Simulation summary

AgCuFeAlTe4 in Pmm2, (001) face
functional: r²SCAN+rVV10
remark: may be polar
E_surf: 0.82 J/m²